Simulation summary

r2SCAN predicts that CaAuGa2Al (space group Imm2) has a real dielectric function ε_1(633 nm) of 5.0 and an imaginary permittivity ε″ at 633 nm of 30.

r2SCAN predicts that Sc2TiSnC (space group P4/mmm) has a DOS at the Fermi level (SOC included) of 0.50 per eV per atom.

r2SCAN predicts that KCo5Se8 (space group C2/m) has a n(K 3p) per atom summed over filled states of 6.0, an occupied K 3p band center relative to the valence band maximum of -14.92 eV, a n(Co 3d) per atom summed over filled states of 7.7, an occupied Co 3d band center relative to the valence band maximum of -1.92 eV, a n(Se 4p) per atom summed over filled states of 4.5 and an occupied Se 4p band center relative to the valence band maximum of -3.79 eV.

HSE06 predicts that Mg3ZnO4 (space group P4/mmm) has a calculated energy band gap of 4.53 eV.

r2SCAN+U predicts that Li2MnCl4 (space group Imma) has an average volume of lithium atoms by Bader partitioning of 3.7 Å^3, an average volume of manganese atoms by Bader partitioning of 11.3 Å^3 and an average volume of chlorine atoms by Bader partitioning of 31.3 Å^3.

r2SCAN predicts that MgTi2Ir3 (space group P4/mmm) has a Ti 3d partial density of states at the Fermi level per eV per Ti atom of 0.75 and an Ir 5d partial density of states at the Fermi level per eV per Ir atom of 0.36.

r2SCAN predicts that Hf2NiZn (space group P4/mmm) has a volume per atom of 16.8 Å3/atom.

r2SCAN shifted to the HSE06 gap gives LaYIrO6 (space group P-31c) a calculated blueshift of the absorption onset from the bandgap of 0.30 eV, a direct absorption onset at α = 10 μm⁻¹ of 2.28 eV, a direct optical absorption coefficient α at λ = 589 nm of 0.68 per μm and an ideal solar cell efficiency for a 0.5 μm thick absorber with direct absorption only of 18.1 %.